DFT results

Ag-for-Pt substitution in a freestanding 1T-phase PtSe2 monolayer | HSE06 hybrid DFT (remark: a charge is only barely stable) | favored charge state with the Fermi energy at the gap centre 0.00 e | largest stable q (signed) 1 e | q_min (stable charge states) -1 e
amorphous HfO2 between Ru(0001) electrodes, Hf atom (bonded to 5 O at 2.02 to 2.11 Å and 1 Ru at 2.82 Å; 2.7 Å into the amorphous HfO2 from the electrode's outer plane) in a stack | PBEsol ΔSCF on r2SCAN geometries (remark: atoms' shifts narrowly missed their lab check; one small model of the interface; the stack has a lower, rebuilt form; the shift's zero is unsure by a few tenths of an eV; the frozen core made Hf's shifts 21% too large in test molecules) | Hf 4f binding energy shift relative to the average in amorphous HfO2 at 3 to 5.5 Å from the metal -0.52 eV | initial-state contribution to the Hf 4f core-level shift relative to the mean line in the amorphous HfO2 at 3 to 5.5 Å from the metal -0.25 eV | core-hole screening contribution to the Hf 4f shift with respect to the average line in the amorphous HfO2 between 3 and 5.5 Å from the metal -0.27 eV
low-density non-crystalline InGaZnO4 (mass density 4.75 g/cm³), O atom (bonded to 1 Ga and 2 Zn; 3.83 Å from the defect) at interstitial H (charge -1; as H on metal; nearest metals Ga at 1.6 Å, Ga at 3.3 Å, Zn at 3.5 Å, Zn at 3.5 Å and Ga at 3.6 Å) | r2SCAN meta-GGA (remark: not checked against measurements; a learned potential made the glass; usually not the lowest form at this charge; includes a lasting rearrangement of the glass; without the cell's charged background, about 0.2 eV higher per unit of positive charge; with the core hole its sign may differ) | ΔEB(O 1s, initial state) with respect to the pristine-film O average 0.27 eV | initial-state ΔBE(O 1s) vs. the same atom without the defect 0.00 eV
thermal ALD of TiSi2 on Si-terminated C49-TiSi2(021) (axes a < c < b) from TiCl4, then SiH3Cl, doses: 10 Pa for 2 s then 100 Pa for 10 s, with 5 s purges | a mean-field microkinetic model on RPBE//rev-vdW-DF2 (worse than guessing on published processes) (remark: this model missed its lab check; some by-products' volatility is assumed; saturation is unsure, as dense layers rebuild the surface; no growth of TiSi2; that may be false, as this functional puts deposition too far uphill; not yet steady) | net Si GPC at 400 °C -0.0088 atoms/nm² | net Ti GPC at 400 °C 0.00 atoms/nm²
amorphous Si3N4 with 4.3×10¹⁴ cm⁻² NH2 and 4.3×10¹⁴ cm⁻² NH, RuO4 adsorbed on a full inhibitor layer of trichloro(propyl)silane (bound by Si(nPr)Cl3 + H* → SiC3H7Cl2* + HCl; 2.6 per nm²), less one molecule per cell,, A = 1.16 nm² per cell | transition-state theory on rev-vdW-DF2//r2SCAN+rVV10 (remark: not checked against measurements; one patch of a glass that a learned potential made; the slab has a lower form; with estimated vibrations) | Arrhenius activation energy for molecular desorption (250 °C) 0.29 eV | log10(k_des/s⁻¹) for molecular desorption at 150 °C 11.9 | log10(k_des/s⁻¹) for molecular desorption at 250 °C 12.6 | log10(k_des/s⁻¹) for molecular desorption at 350 °C 13.0
aqueous-phase oxidation of Si(SiH3)(OH)F-SiH3 (a model cluster for silicon) by HO2⁻ at the Si-Si bond, reactants plus 3 explicit H2O, etchant conc. 1 M, multistep oxidative route | ωB97M-V/C-PCM//B3LYP-D4 (remark: this method missed its lab check; the change with temperature is unreliable) | log10 of the reaction rate per bond in 1/s from the Eyring equation at 80 °C with 1 M etchant 7.2
Ir [Fm-3m], Cd on Ir's site at the coherent twin boundary on (111) | PBEsol on r2SCAN geometries (remark: not checked against measurements) | E_seg at the site nearest the fault plane, negative for binding -0.167 eV
polar-face SiO2/4H-SiC structure with one Si atom near the interface replaced by C, 1.4 Å deep in 4H-SiC from interface 2, SiO2 on the (000-1) C face, 4-fold C-coordinated site | HSE06 hybrid DFT (remark: one site in one model; includes a wider rearrangement of the stack; this method missed its lab check; includes rebonding) | mass-weighted displacement ΔQ between charge states +2 and 0 10.7 amu^½ Å
CHC adlayer on Al-terminated Al3Ti(110), in-plane cell area 1.4 nm² | rev-vdW-DF2 (remark: the surface itself rearranges) | electron work function at a surface coverage of 4.3 nm⁻² 4.00 eV | electron work function at a surface coverage of 5.0 nm⁻² 3.89 eV | electron work function at a surface coverage of 5.7 nm⁻² 3.96 eV | electron work function at a surface coverage of 7.1 nm⁻² 3.70 eV | average net Bader charge on each adsorbate at 7.1 nm^-2 -2.70 e
adsorbed OH on the Si0.5Ge0.5(100)-2×1 surface with singly Cl-terminated dimers (one Cl per dimer atom), molecularly adsorbed at 0.82 per nm² | r2SCAN+rVV10 (remark: one random arrangement of the alloy; a bond of the surface opens) | shortest bond from adsorbate O to surface Si 1.63 Å | length of the shortest O-H···Cl H-bond, measured from the adsorbate H atom to the acceptor 2.23 Å | largest change in d(O–H) from the free to the adsorbed molecule -0.003 Å
tetragonal P42/nmc Hf0.5Zr0.5O2 co-doped with V on 6.25% of cation sites and N on 3.12% of anion sites, unstressed, disorder represented by a single Hf15Zr15V2O62N2 quasirandom cell | HSE06 on r2SCAN+rVV10 geometries (remark: not checked against measurements) | computed E_gap (counting any defect levels) 4.10 eV
amorphous SiO2 slab bearing 4.1 OH per square nanometer of surface, band of the rock of CH3 bonded to Si (mixed with the antisymmetric Si-C stretch of CH3 bonded to Si; the 3rd highest in wavenumber of 3 such; one mode per cell) at the reacting site after the step O-H* + SiMe3(NMe2) → O-SiMe2(NMe2)* + CH4, in-plane cell area of 1.5 nm² | r2SCAN+rVV10 (remark: not checked against measurements; one small patch, and a learned potential made the glass; noisy force constants; the product may have lower forms) | integrated IR absorption intensity per cell, polarised along the surface normal 0.2 km/mol
bare (111)-oriented copper surface, ordered monolayer of the thiol C10H5F17S (R-SH → RS* + ½ H2, R = 1H,1H,2H,2H-perfluorodecyl), 3.64 molecules/nm², 2 per cell | BEEF-vdW on rev-vdW-DF2 geometries (remark: not checked against measurements) | bare-substrate work function 4.97 eV
2H-WSe2 [P63/mmc], Mo on W's site next to a vacancy of Se, 2H polytype, at the measured lattice, charge 0, atom: W with 5 Se at 2.49 to 2.53 Å and 1 Mo at 3.09 Å, 2.5 Å from the defect | r2SCAN ΔSCF (remark: such values missed their lab check, which had only other elements) | W 4f core-level binding energy shift from the defect-free crystal -0.01 eV | W 4f initial-state CLS vs. defect-free bulk 0.05 eV | ΔEB(W 4f) due to final-state effects (vs. the pristine host) -0.06 eV
a-In–Ga–Zn–O with cation ratio In:Ga:Zn = 2:1:1, Zn atom (with a share of the trapped electrons; neighbours O at 2.02, 2.10 and 2.18 Å; nearest metal Zn at 2.57 Å; 1.58 Å from the defect) at an O vacancy (charge 0; the missing O was bonded to 2 In and 2 Zn; nearest metals Zn at 1.6 Å, Zn at 1.9 Å, In at 2.1 Å, In at 2.5 Å and Ga at 3.4 Å) | r2SCAN meta-GGA (remark: such values missed their lab check; a learned potential made the glass) | ⁶⁷Zn quadrupole coupling C_Q (eQV_zz/h) -14.6 MHz | η (EFG) 0.28
vacuum-separated Hf0.5Zr0.5O2 (-101) slab containing 8 cation layers and constructed from the monoclinic structure (space group P21/c), Hf and Zr on alternating planes, each surface covered with 1 HCl per 35 Å² cell | PBEsol on r2SCAN+rVV10 geometries (remark: not checked against measurements) | surface energy per unit area (mean of both faces, relative to the crystal and free HCl at 0 K) 0.46 J/m² | relative energy (references: bulk monoclinic P21/c and free HCl, 0 K) 126.2 meV per cation | total-energy change on adsorption per HCl added to the pristine slab (negative if stabilizing) -2.058 eV
gaseous Ga(SiH3)⁺, doublet, cation of: (silyl)gallium | ωB97X-D3(BJ) | ZPE 0.642 eV | min. harmonic vib. freq. 196 cm⁻¹ | maximum harmonic wavenumber ν̃_max 2311 cm⁻¹
gas-phase reaction MoF5(SMe) → MoF5 + SMe | ωB97M(2)//PBE0-D3(BJ) (remark: not checked against measurements) | BDE_298 138.8 kJ mol⁻¹
zinc-blende AlAs [F-43m], Co on Al's site, charge -1, 3 unpaired electrons, no free-carrier scattering, 1e20 defects/cm³ | r2SCAN + T-matrix and Boltzmann transport (remark: this method missed its lab check on dopants that give free carriers; the defect's scattering is probably a little low; leaves out scattering by the defect's spin or reorientation) | κL (300 K, defect IFC perturbation only) 79.7 W/m·K
α-alumina, zinc interstitial, +2 charge state, 1 × 10²⁰ defects per cm³, excluding scattering by free carriers, isotropic average | PBEsol (partly with r2SCAN force constants) + T-matrix and Boltzmann transport (remark: the same calculation in r2SCAN missed its lab check on dopants that give free carriers; the defect's scattering is probably a little low) | κ_lat(200 K) 44.2 W/m·K | κ_lat(400 K) 20.2 W/m·K | κ_lat(600 K) 13.8 W/m·K
Ru(0001) with adsorbed AlH2F | rev-vdW-DF2 (remark: this method missed its lab check) | adsorption energy, with more negative values meaning stronger binding -3.51 eV | formation energy (reference species: Al(s), HF(g), H2(g)) -3.95 eV
amorphous In-Ga-Zn oxide (In:Ga:Zn = 1:4:1), Zn atom (bonded to 5 O; 3.14 Å from the defect) at an O vacancy holding one H (charge +1; as H on metal; the missing O was bonded to 3 Ga; nearest metals Ga at 1.8 Å, Ga at 2.0 Å, Ga at 2.2 Å, Ga at 3.1 Å and Zn at 3.1 Å) | HSE06 on r2SCAN geometries (remark: such values missed their lab check; a learned potential made the glass; the sign means little, as η is near 1) | ⁶⁷Zn quadrupole coupling C_Q (eQV_zz/h) -16.3 MHz
the gas-phase reaction HfCpCl3 + SiF(OH)(OSiH3)2 → Hf(OSiF(OSiH3)2)Cl3 + CpH, second reactant: a molecular model of a silanol beside a fluoride; surface modeled: silica | ωB97X-D3(BJ) (remark: another of the model's groups binds in the highest saddle, which may lie too low) | activation entropy ΔS‡ at 298 K and 1 bar for the singlet pathway from isolated reactants -246.0 J/(mol K) | zero-point energy of the singlet transition state relative to the separated reactants -7.7 kJ mol⁻¹
single tungsten adatom on a bare TaC(100) surface, no chemical reaction with the support | RPBE (remark: the same calculation in r2SCAN+rVV10 missed its lab check) | adsorption energy relative to the isolated gas-phase atom (positive = exothermic) 3.87 eV